Simulation summary

At the DFT-PBEsol level, a Li substitutional on Al (site 1 of 3) in orthorhombic MnAl₆ (1/24 substitution) shows a density of states within about 0.4 eV of the Fermi level of 0.425 states/eV per atom.

At the DFT-HSE06 level, L12 AuCu3 in Pm-3m shows a density of states within about 0.4 eV of the Fermi level of 0.219 states/eV per atom.

At the DFT-PBEsol level, a vanadium substitutional on Cr in Y₂CrMoCSi₂ in Cm (1/4 substitution) shows a density of states within about 0.4 eV of the Fermi level of 0.409 states/eV per atom.

According to DFT-HSE06, a neutral vacancy on the Zr sublattice (next to 3 C and 3 N) in Zr₇C₂N₅ in P1̄ (calculated in a cell of 28 atoms) has a density of states within about 0.4 eV of the Fermi level of 0.186 states/eV per atom.